DFT results

orthorhombic KCoN (Pnma) by r²SCAN -> computed E_gap 0.8 eV
monoclinic FeNbI6 (C2) by r2SCAN+U -> net spin moment 0.4 μB per atom